According to ωB97M-V//ωB97X-D3(BJ), gaseous Pd(PF3)3 (name: tris(trifluorophosphine)palladium) has a P 3p weight in the excess-electron MO of the relaxed anion of 62 %, a F 2p weight in the excess-electron MO of the relaxed anion of 10 %, an excess-electron orbital weight outside the occupied free-atom shells (relaxed anion) of 24 % and an rms radius of the added electron's orbital at the anion equilibrium geometry of 2.4 Å.
According to ωB97M-V//ωB97X-D3(BJ), gaseous P(vinyl)2 (name: divinylphosphorus) has a P 3p weight in the excess-electron MO of the relaxed anion of 60 %, a C 2p weight in the excess-electron MO of the relaxed anion of 39 % and an rms radius of the added electron's orbital at the anion equilibrium geometry of 2.3 Å.
According to ωB97M-V//ωB97X-D3(BJ), gaseous PHMe (name: hydrido(methyl)phosphorus) has a P 3p weight in the excess-electron MO of the relaxed anion of 94 % and an rms radius of the added electron's orbital at the anion equilibrium geometry of 1.8 Å.